First-principles data

## yttrium hexaboride in Pm-3m, Al atom occupying a B lattice site (Al(B)), 1 out of 24
hybrid DFT (HSE06) results
density of states within about 0.4 eV of the Fermi level: 0.119 states/eV per atom